First-principles data

| formula | case | theory | remark | result |
|---|---|---|---|---|
| α-cristobalite SiO$_2$ (101) with silanol number α$_{OH}$ = 4.9 nm⁻² (single silanols) | C atom (in C8H13HfO; bonded to H, 2 C and Hf; one of 4 alike) of the adsorbed product of the step O-H* + Hf(MeCp)2Me(OMe) → O-Hf(MeCp)Me(OMe)* + MeCpH, coverage 0.61 per nm² | HSE06 ΔSCF on r2SCAN+rVV10 geometries | not checked against measurements; the product may have lower forms | core-level C 1s binding-energy shift (relative to C bonded to H, 2 C and Hf in gaseous Hf(MeCp)2Me(OMe), 1.42, 1.42 and 2.50 Å from its heavy neighbours) 0.33 eV |
| clean Ru(0001) surface | C atom (bonded to 3 H and Si; C-Si 1.89 Å) of intact adsorbed SiHMe3, coverage 0.99 per nm² | PBEsol ΔSCF on r2SCAN+rVV10 geometries | not checked against measurements; at best metastable, as a reacted form is lower | core-level C 1s binding-energy shift (relative to C bonded to 3 H and Si in gaseous SiHMe3, after adding the adsorbate-free surface's work function) -1.37 eV |
| Mo(110), with half a layer of O in threefold hollows (2×1) | C atom (bonded to H and 2 C; one of 4 alike) of intact adsorbed benzotriazole, coverage 0.89 per nm² | PBEsol ΔSCF on r2SCAN+rVV10 geometries | not checked against measurements | core-level C 1s binding-energy shift (relative to C bonded to H and 2 C in gaseous benzotriazole, 1.38 and 1.40 Å from its heavy neighbours, after adding the adsorbate-free surface's work function) -1.18 eV |
| clean α-Al$_2$O$_3$(0001) | C atom (in C4H12NSi; bonded to 3 H and N; one of 2 alike) of reacted SiMe2(NMe2)2 (split into C4H12NSi (on Al and O) and C2H6N (on Al)), coverage 0.73 per nm² | HSE06 ΔSCF on r2SCAN+rVV10 geometries | not checked against measurements; other products may be lower | core-level C 1s binding-energy shift (relative to C bonded to 3 H and N in gaseous SiMe2(NMe2)2) -0.14 eV |
| fluorinated m-HfO$_2$(-111) at a coverage of 18.3 F atoms nm⁻² | C atom (bonded to H, N and C; one of 2 alike) of intact adsorbed pyridine, coverage 0.76 per nm² | HSE06 ΔSCF on r2SCAN+rVV10 geometries | not checked against measurements; the surface is metastable, as it has a lower form; a bond of the surface opens | core-level C 1s binding-energy shift (relative to C bonded to H, N and C in gaseous pyridine) 0.86 eV |
| Si(100)-(2×1), with one Cl on each dimer atom | C atom (in C6H10; bonded to 2 C, and to Si of the surface) of reacted 3-hexyne (turned into C6H10Cl (with Cl from the slab, on Si)), coverage 0.85 per nm² | PBEsol ΔSCF on r2SCAN+rVV10 geometries | not checked against measurements; other products may be lower | core-level C 1s binding-energy shift (relative to C bonded to 2 C in gaseous hexyne) -0.58 eV |